| Formula | Method | Remark | Result | experimental value |
|---|---|---|---|---|
| GaSb(110) [F-43m]/InAs(110) [F-43m] junction, coincidence cell 2 | r²SCAN+rVV10 with dielectric-dependent hybrid r²SCAN band edges | this method missed its lab check | valence band discontinuity ΔE$_{v}$ (positive if higher in GaSb) 0.60 eV; conduction band discontinuity ΔE$_{c}$ (positive if higher in GaSb) 0.89 eV | the interface of GaSb with InAs: valence band offset = 0.51 eV (in size); the interface of InAs with GaSb: conduction band offset = 0.88 eV (GaSb's edge is the higher, 300 K) |
| Ir(111) on BaF2(110) (fluorite structure) | r²SCAN+rVV10 | this method failed a lab check: a work of adhesion's change between two substrates | interfacial work of separation 0.52 J/m^2; min(W$_{sep}$, 2γ_metal) 0.52 J/m^2; contact angle (CA) 145 deg | - |
| Al$_{0.1875}$Ga$_{0.8125}$As$_{0.5625}$Sb$_{0.4375}$–In$_{0.6875}$Al$_{0.3125}$As$_{0.625}$P$_{0.375}$ heterointerface on In$_{0.5}$Al$_{0.5}$As(110) | HSE06+SOC | - | conduction band discontinuity ΔE$_{c}$ (positive if higher in In$_{0.6875}$Al$_{0.3125}$As$_{0.625}$P$_{0.375}$) -0.158 eV; valence band discontinuity ΔE$_{v}$ (positive if higher in Al$_{0.1875}$Ga$_{0.8125}$As$_{0.5625}$Sb$_{0.4375}$) 0.591 eV; calculated band gap of Al$_{0.1875}$Ga$_{0.8125}$As$_{0.5625}$Sb$_{0.4375}$ 0.932 eV; calculated band gap of In$_{0.6875}$Al$_{0.3125}$As$_{0.625}$P$_{0.375}$ 1.365 eV | - |
| F-43m ZnSe(100) on Cmcm AgCuS(010) | r²SCAN+rVV10 with HSE06 band edges | - | valence band discontinuity ΔE$_{v}$ (positive if higher in ZnSe) -1.57 eV; conduction band discontinuity ΔE$_{c}$ (positive if higher in ZnSe) -0.36 eV | - |
| crystalline Nb$_{3}$AlN$_{4}$ on an amorphous HfO$_{2}$ substrate, interfacial oxygen 4.5 nm⁻² | r²SCAN | a learned potential made the glass | metal work function after separation from the dielectric 5.766 eV | - |
| InP–Zn$_{x}$Mg$_{1-x}$Se (x = 0.125) heterointerface on InP(110) | HSE06+SOC | this method failed a lab check: barrier for electrons | conduction band discontinuity ΔE$_{c}$ (positive if higher in Zn$_{0.125}$Mg$_{0.875}$Se) 0.658 eV | - |
| 1L-HfS$_{3}$/1L-MoSi$_{2}$N$_{4}$ | r²SCAN+rVV10 | - | interlayer binding energy per unit area 19.50 meV Å⁻²; interfacial distance 3.292 Å; interfacial dipole step ΔV 0.062 eV | - |
| NbIr(100) [P4/mmm]/Ba$_{2}$SnO$_{4}$(001) [I4/mmm] | r²SCAN+rVV10 | this method failed a lab check: work of separation | interfacial work of separation 1.31 J/m^2 | - |
| Ti$_{5}$Se$_{4}$(110) [I4/m]/SiC$_{2}$N$_{4}$(100) [Pn-3m] | r²SCAN+rVV10 | this method failed a lab check: work of separation | interfacial work of separation 0.79 J/m^2 | - |
| AgAuF$_{4}$(110) [I4/mcm]/HfSe$_{2}$(0001) [P-3m1] | r²SCAN+rVV10 | - | interfacial work of separation 0.45 J/m^2; shortest interfacial contact distance 2.45 Å; interface dipole barrier 0.42 eV | - |
| MoS$_{2}$(0001) [R3m] contacted by Cu(111) [Fm-3m] | r²SCAN+rVV10 with HSE06 band edges | this method failed a lab check: a barrier's change between two metals on one substrate | electron Schottky barrier 0.42 eV; hole Schottky barrier 0.99 eV | - |
| I-4 BAsO4(100) on I4/mmm Sr4P2O(001) | r²SCAN+rVV10 | - | interfacial work of separation 1.23 J/m^2; shortest interfacial contact distance 1.68 Å; interface dipole barrier 3.05 eV | - |